Simulation summary

Ti4N2AsSb [P-6m2] / DFT-LDA / calculated band gap E_g: 0.00 eV
CuAgCoBr4 [I-4] / HSE06 hybrid DFT / calculated band gap E_g: 3.09 eV
O1 Rb6 Te2 [Fm-3m, cubic] / DFT-LDA / calculated band gap E_g: 1.37 eV
F6 Li2 Mo1 Na1 [R-3, rhombohedral], +3% uniaxial strain along [0001], other dimensions held / r2SCAN meta-GGA / calculated band gap E_g: 3.08 eV